{"formula": "Cd2Zn4S3Se3", "sg": "P3m1", "xc": "HSE06 hybrid DFT", "calculated electronic band gap [eV]": 1.73}
{"formula": "C4H5N3O2", "sg": "P1", "case": "under an applied pressure of 4 GPa", "xc": "HSE06+D3", "calculated electronic band gap [eV]": 2.88}
{"formula": "LiFeC2O6", "sg": "R-3", "xc": "HSEsol", "remark": "not the ground state", "calculated electronic band gap [eV]": 3.30}
{"formula": "BaIrGeO6", "sg": "P312", "xc": "GGA-PBEsol", "calculated electronic band gap [eV]": 0.00}
{"formula": "Mn5In2Al", "sg": "I4/mmm", "xc": "r2SCAN meta-GGA", "remark": "doubtful: it relaxed to a cell whose proportions differ from the given one's by over 8%", "calculated electronic band gap [eV]": 0.00}
{"formula": "MoTaS2Se2", "sg": "P-6m2", "case": "(0001) biaxial strain, ε = +1.6%", "xc": "rVV10", "calculated electronic band gap [eV]": 0.00}
{"formula": "ZrSe", "sg": "P-62m", "xc": "GGA-PBEsol", "calculated electronic band gap [eV]": 0.00}
{"formula": "HfTaMo2O8", "sg": "C2/m", "xc": "PBEsol+DMFT", "calculated electronic band gap [eV]": 0.00}
{"formula": "SbI3", "sg": "P-31m", "xc": "HLE17", "calculated electronic band gap [eV]": 2.23, "experiment": "SbI3 (R-3): band gap 2.2 eV"}
{"formula": "Pb2ZrTiO6", "sg": "Pmm2", "case": "(001) biaxial strain, ε = -0.75%", "xc": "PBE0", "calculated electronic band gap [eV]": 4.13}
{"formula": "MoCo3", "sg": "P-6m2", "xc": "PBEsol+DMFT", "calculated electronic band gap [eV]": 0.00}
{"formula": "CoPtNiGa", "sg": "P4/nmm", "xc": "HISS", "calculated electronic band gap [eV]": 0.00}
{"formula": "URh2Ge2", "sg": "I4/mmm", "case": "+0.8% [100] uniaxial strain", "xc": "HSE06 hybrid DFT", "calculated electronic band gap [eV]": 0.00, "experiment": "unstrained URh2Ge2 (phase not stated): band gap 0 eV (a metal, no gap)"}
{"formula": "Ag3HfF7", "sg": "Cm", "case": "+2.4% uniaxial strain along [100], other dimensions held", "xc": "HSE06 hybrid DFT", "calculated electronic band gap [eV]": 3.54}
{"formula": "Sr2Zr3O8", "sg": "C2/m", "case": "under an applied pressure of 8 GPa", "xc": "GGA-PBEsol", "calculated electronic band gap [eV]": 3.87}
{"formula": "Y2ZnAl", "sg": "P4/mmm", "xc": "HSE06 hybrid DFT", "calculated electronic band gap [eV]": 0.00}
{"formula": "Zr2AgGa3", "sg": "R-3m", "xc": "r2SCAN meta-GGA", "calculated electronic band gap [eV]": 0.00}
{"formula": "CaYLi2Pb2", "sg": "P-3m1", "xc": "HSE12s", "calculated electronic band gap [eV]": 0.00}
{"formula": "Ru2RhNi2Ga5", "sg": "R-3m", "case": "+0.5% [0001] uniaxial strain", "xc": "rSCAN", "calculated electronic band gap [eV]": 0.00}
{"formula": "A-type La2O3", "case": "(11-20) biaxial strain, ε = -1%", "xc": "DFT-LDA", "calculated electronic band gap [eV]": 3.72, "experiment": "unstrained La2O3 (P-3m1): band gap 5.5 eV"}
{"formula": "PdNb2Se6", "sg": "C2/m", "case": "-1.5% biaxial strain in the (100) plane", "xc": "HSE06+D3(BJ)", "calculated electronic band gap [eV]": 0.00}
{"formula": "C6H12S2", "sg": "P-1", "xc": "M06-SX", "calculated electronic band gap [eV]": 3.71}
{"formula": "Zr3PbC", "sg": "Cmcm", "case": "on the lattice of Zr3GaC", "xc": "r2SCAN meta-GGA", "calculated electronic band gap [eV]": 0.00}
{"formula": "SnGeSSe", "sg": "Pm", "xc": "evGW@r²SCAN", "calculated electronic band gap [eV]": 0.68}